Computed values

| Formula | Space group | Case | Functional | Longest U bond length in the first coordination shell [angstrom] | out-of-plane strain ε⊥ for the (001) orientation [%] |
|---|---|---|---|---|---|
| orthorhombic uranium thallium selenide (U2TlSe6) | Immm, #71 | +2.4% biaxial strain in the (001) plane | GGA-PBEsol | 2.953 | -2.264 |